Calculated properties

Calculations on Li4Pa3NpSe8 (space group R-3m) with DFT (r2SCAN) yield a density of states at the Fermi level of 0.22 per eV per atom.
With DFT (r2SCAN), we obtain for La2In5Ge (space group Pbam) a density of states at the Fermi level of 0.42 per eV per atom.
With DFT (r2SCAN), we obtain for NdFeSi (space group P4/nmm) a density of states at the Fermi level of 0.68 per eV per atom.
With r2SCAN+rVV10, we obtain for AuMo6Se6 (space group C2/m) a density of states at the Fermi level of 0.38 per eV per atom.
Calculations on Sr6Sn2NS (space group Fm-3m) with r2SCAN+rVV10 yield a density of states at the Fermi level of 0.60 per eV per atom.
Calculations on ZrIrPtCu (space group Pmmm) with DFT (r2SCAN) yield a density of states at the Fermi level of 0.21 per eV per atom.
With DFT (r2SCAN), we obtain for Cu2SnO3 (space group Imm2) a density of states at the Fermi level of 0.18 per eV per atom.
With DFT (r2SCAN), we obtain for La2Rh4Sn3Bi (space group P-4m2) a density of states at the Fermi level of 0.60 per eV per atom.
Calculations on KPdSb2 (space group R3m) with r2SCAN+rVV10 yield a density of states at the Fermi level of 0.27 per eV per atom.
With r2SCAN+U+rVV10, we obtain for MoOF2 (space group Immm) a density of states at the Fermi level of 0.10 per eV per atom.
Calculations on hexagonal Nb5Ge3 with DFT (r2SCAN) yield a density of states at the Fermi level of 0.54 per eV per atom.
Calculations on ZrAgZnIn (space group Pmmm) with DFT (r2SCAN) yield a density of states at the Fermi level of 0.64 per eV per atom.
With DFT (r2SCAN), we obtain for Ca2Zn3Ga4Sn (space group P-4m2) a density of states at the Fermi level of 0.19 per eV per atom.
Calculations on Sr2NiNbO6 (space group C2/m) with r2SCAN+U yield a density of states at the Fermi level of 0.14 per eV per atom.
Calculations on Ti2Nb4Si3C3 (space group C2/c) with DFT (r2SCAN) yield a density of states at the Fermi level of 0.46 per eV per atom.
With DFT (r2SCAN), we obtain for Zn5Ga (space group P-62m) a density of states at the Fermi level of 0.23 per eV per atom.
Calculations on Ca2NiIn3 (space group Pmm2) with DFT (r2SCAN) yield a density of states at the Fermi level of 0.51 per eV per atom.
With DFT (r2SCAN), we obtain for YPd2Zn (space group Pmmn) a density of states at the Fermi level of 0.37 per eV per atom.
Calculations on VCrB (space group Cmcm) with DFT (r2SCAN) yield a density of states at the Fermi level of 0.16 per eV per atom.
With DFT (r2SCAN), we obtain for SrNiSn2 (space group Cmcm) a density of states at the Fermi level of 0.49 per eV per atom.
Calculations on La8Bi3Sb3 (space group C2) with r2SCAN+rVV10 yield a density of states at the Fermi level of 1.03 per eV per atom.
Calculations on Sc2MgRh2 (space group P4/mbm) with DFT (r2SCAN) yield a density of states at the Fermi level of 0.35 per eV per atom.
With DFT (r2SCAN), we obtain for Sc12MgNi6 (space group Im-3) a density of states at the Fermi level of 1.23 per eV per atom.
Calculations on Cu3MgTe4 (space group P-43m) with DFT (r2SCAN) yield a density of states at the Fermi level of 0.60 per eV per atom.
With DFT (r2SCAN), we obtain for YSc3Ru2 (space group P4/mmm) a density of states at the Fermi level of 0.73 per eV per atom.
Calculations on LaMgPd (space group Pnma) with DFT (r2SCAN) yield a density of states at the Fermi level of 0.70 per eV per atom.
Calculations on Cu2O (space group P21/m) with DFT (r2SCAN) yield a density of states at the Fermi level of 0.014 per eV per atom.
Calculations on SrCaPt2Zn (space group Imm2) with DFT (r2SCAN) yield a density of states at the Fermi level of 0.43 per eV per atom.
With DFT (r2SCAN), we obtain for ordered Sr0.5Ca0.5MgSn (space group P-3m1) a density of states at the Fermi level of 0.13 per eV per atom.
With DFT (r2SCAN), we obtain for Ba2CuGa3Al4 (space group P-4m2) a density of states at the Fermi level of 0.34 per eV per atom.
Calculations on SrLa3Al8 (space group R3m) with DFT (r2SCAN) yield a density of states at the Fermi level of 0.65 per eV per atom.
Calculations on MoPd (space group Pmma) with DFT (r2SCAN) yield a density of states at the Fermi level of 0.75 per eV per atom.